Simulation summary

(116) intermetallic MoNi5Cu2 surface (I4/mmm), spin-unpolarized / r²SCAN / surface formation energy 2.26 J/m²
intermetallic LaThCo4 (R3m) / r²SCAN / total magnetic moment per atom 0.00 Bohr magnetons per atom
yttrium scandium nitride (YSc2N3) (P-3m1) / r2SCANh / total magnetic moment per atom 0.00 Bohr magnetons per atom
zinc beryllium oxide (ZnBeO2) (I-42d) / an optimally tuned hybrid (PBE-based, with a spin-orbit correction) / calculated direct–fundamental bandgap difference (optimally tuned hybrid functional) 0.00 eV